Formula; Space group; System; Method; Remark; Surface energy [J/m²]
Fe2UCSi (100); #63; 3.7 Å thick layer; MACE-MPA-0 (machine-learned potential); -; 1.9
YPt3P; I4mm; (100) surface, 7.9 Å film; MS1; doubtful: it includes the strain energy of another functional's geometry; 1.6
intermetallic Ti3MoGa2 (100); #65; 6.4 Å thick layer; SG4; doubtful: it includes the strain energy of another functional's geometry; 2.4
intermetallic Nb5IrRh4 (110); #123; 6.0 Å thick layer; GAM; doubtful: it includes the strain energy of another functional's geometry; 2.7
intermetallic MgBi2 (001); #12; 8.6 Å thick layer; vdW-DF3-opt2; doubtful: it includes the strain energy of another functional's geometry; 0.4
InGa4AlSb6 (indium gallium aluminum antimonide); #8; (010) facet, 19.6 Å thick layer; PET-MAD-S 1.6 (machine-learned potential); -; 0.5
InTa2Se2S2 (100); #44; 5.1 Å thick layer; PBEsol; -; 1.0
CaNbBi2O8; Cmmm; (010) surface, 7.1 Å film; PBEsol; -; 0.5
intermetallic CaLa2Zn (001); #71; 18.4 Å thick layer; N12; -; 1.0
Ti3Sn; I4/mmm; (100) surface, 8.0 Å film; r²SCAN; -; 1.7
AcHO2 (010); #11; 12.2 Å thick layer; MACE-MPA-0 (machine-learned potential); -; 0.7
Pt8Ge (platinum germanide); #139; (001) facet, 7.9 Å thick layer; r2SCAN+SOC; doubtful: it includes the strain energy of another functional's geometry; 1.8
intermetallic Ir4CuGa3 (100); #139; 4.2 Å thick layer; PBEsol; -; 2.1
Be2HgZnS4; Cm; (010) surface, 3.7 Å film; PBEsol; -; 0.3
MgCd2HgTe4; P3m1; (11-20) surface, 9.2 Å film; HSE06; -; 0.2
In2MnTeO8; Cmmm; (010) surface, 10.4 Å film; PBEsol; -; 0.5
intermetallic AgInBi (100); #71; 8.3 Å thick layer; PET-OMAD-S (machine-learned potential); -; 0.7
intermetallic ScZr5Ru4 (110); #123; 9.2 Å thick layer; SG4; doubtful: it includes the strain energy of another functional's geometry; 2.0
YWN3 (yttrium tungsten nitride); #40; (010) facet, 14.5 Å thick layer; HSE06; -; 1.0
intermetallic CrFeCo2 (100); #119; 3.5 Å thick layer; MACE-MPA-0 (machine-learned potential); -; 2.4
ordered W0.25Mo0.75 (110); #225; 4.4 Å thick layer; r2SCAN+SOC; doubtful: it includes the strain energy of another functional's geometry; 3.0
KNa2P; Fm-3m; (110) surface, 12.7 Å film; r²SCAN; -; 0.5
Al2InP2Sb (100); #44; 12.3 Å thick layer; PET-OMat-S (machine-learned potential); -; 0.5
Ca2ScPd3; P4/mmm; (101) surface, 9.6 Å film; BEEF-vdW; doubtful: it includes the strain energy of another functional's geometry; 1.2
MgPt2Si2 (magnesium platinum silicide); #12; (010) facet, 10.3 Å thick layer; HSE06; doubtful: it includes the strain energy of another functional's geometry; 2.1
intermetallic Y2PtGa2 (010); #12; 4.3 Å thick layer; r2SCAN+D3(BJ); -; 1.7
yttrium tantalate (100); #31; 8.9 Å thick layer; HSE06; -; 1.0
Rb2KAt3; P-3m1; (11-20) surface, 10.4 Å film; rev-vdW-DF2; doubtful: it includes the strain energy of another functional's geometry; 0.2
La2AgSi (lanthanum silver silicide); #11; (010) facet, 6.6 Å thick layer; mBEEF; doubtful: it includes the strain energy of another functional's geometry; 0.8
CaNi4Sb2 (calcium nickel antimonide); #140; (100) facet, 7.6 Å thick layer; SevenNet-l3i5 (machine-learned potential); -; 0.9
VRh2; Pnma; (100) surface, 10.3 Å film; r2SCAN+SOC; doubtful: it includes the strain energy of another functional's geometry; 2.7
foordite (tin niobate); -; (001) facet, 11.1 Å thick layer; PBEsol; -; 0.7